With an optimally tuned hybrid with spin-orbit coupling, we obtain for calcite-type InBO3 a calculated band gap of 5.9 eV. When it is measured, the band gap is 5.3 eV (calcite type, powder).

With r2SCAN with the RPA's correction, we obtain for a neutral missing O atom in CdAs2O6 (P-31m) an energy of a vacancy of O with the RPA's correction of 4.28 eV.

Calculations on V3As2O9 (P4bm) with r2SCAN+U yield a volume of 13 Å³ per atom.

Calculations on Ba7I2F12 (P-6) with r²SCAN yield a calculated band gap of 5.2 eV.

Calculations on Fe5Pd3 (C2/m) with r²SCAN yield a volume of 13 Å³ per atom.

Calculations on the Y2MgNiO6(11-2) surface (P2_1/c) (non-spin-polarized) with r²SCAN yield a surface energy of 1.6 J/m².

Calculations on Sr3Ni4 (R-3m) with r2SCAN+rVV10 yield a volume of 24 Å³ per atom.

Calculations on the (001) surface of MgZnHfO4 (P4122) with r²SCAN yield a surface energy of 1.4 J/m².

Calculations on ordered Hf0.5Ti0.5O2 (C2/c) with HSE06 yield a calculated band gap of 4.8 eV. As measured, Hf0.5Ti0.5O2 (orthorhombic, Pbcn) has an optical gap of 3.42 eV (nanostructure, nanocrystalline sputtered film, allowed indirect transition, optical transmission).

Calculations on CaCuF4 (I4/mcm) with r²SCAN yield a mean surface energy of the equilibrium shape of 0.67 J/m², a share of the equilibrium shape on its main form of face of 41 %, a flatness of the equilibrium shape of 1, an elongation of the equilibrium shape of 1.06, a sphericity of the equilibrium shape of 0.94 and a formation energy of a 5 nm particle of -2.994 eV per atom.

Calculations on an interstitial H atom in Co6GaB2 (Immm) with r²SCAN yield a binding energy of one added H atom of -0.03 eV, a volume that one added H atom takes up of 1.8 Å³, a change of the cell's net moment with one H atom added of -0.35 μB and a net moment lost on adding one H atom of 0.35 μB.

Calculations on IrSi2 (P-3m1) with r²SCAN yield an energy of formation of -0.4 eV per atom.

With r²SCAN, we obtain for the LiCaYMoO6(011) surface (Pc) a surface energy of 0.9 J/m².

Calculations on Tl2Si2O7 (P2_1/c) with r²SCAN yield a volume of 13 Å³ per atom.

With r²SCAN, we obtain for the (301) surface of Zr3Ni2Si3 (Pnma) (no spin) a work function of 3.6 eV.

Calculations on Sc8ON7 (Fm-3m) with r²SCAN yield a volume of 11 Å³ per atom.